DFT results

Within SevenNet-0 (machine-learned potential), NbScO$_{4}$ in #88 is found to have an energy relative to the P-4m2 phase of -99.55 meV/atom.